First-principles data

Compound	Symmetry	System	Functional	Remark	Result
Sc4RuCu2Ga	R-3m	-	DFT (r2SCAN)	-	first-neighbor distance r(Sc–Ru) 2.72 Å; first-neighbor distance r(Sc–Cu) 2.77 Å; first-neighbor distance r(Sc–Ga) 2.85 Å
C9H7NaO7(010) slab	P-1	H-terminated, with O beneath, from the bulk band edges	hybrid DFT (HSE06)	-	CBM depth below vacuum 2.20 eV
Mo2C	Pbcn	C and Mo on each other's sites, charge: 0	DFT (r2SCAN)	ends as another defect, in which an exchanged atom lies far from the site that it was given	site-exchange energy for two neighboring atoms 9.50 eV
monoclinic ZrO2	-	substitutional Cl impurity at the O site adjacent to a substitutional F impurity at the O site (Cl_{O}–F_{O})	DFT (r2SCAN)	-	metastable transition level ε(4+/3+) measured from the VBM -0.47 eV; metastable transition level ε(3+/2+) measured from the VBM -0.37 eV